With PBEsol, we obtain for the (100) orthorhombic NbW₄Mo₂ surface in Fmm2, No. 42 (7.9 Å thick film) a density of states within about 0.2 eV of the Fermi level of 0.876 states/eV per atom.
Calculations on the (110) surface of Nb3Ag2 in I4/mmm (7.1 Å film) with WC yield a density of states within about 0.2 eV of the Fermi level of 0.781 states/eV per atom.
Calculations on the (101) tetragonal Sc₃CuAl₂ surface in P4/mmm, No. 123 (9.2 Å thick film) with vdW-DF3-opt2 yield a density of states within about 0.2 eV of the Fermi level of 0.784 states/eV per atom.
With rev-vdW-DF2, we obtain for the (112̄0) trigonal TiNb₂Ru₃ surface in P3̄m1, No. 164 (8.8 Å thick film) (remark: doubtful) a density of states within about 0.2 eV of the Fermi level of 0.652 states/eV per atom.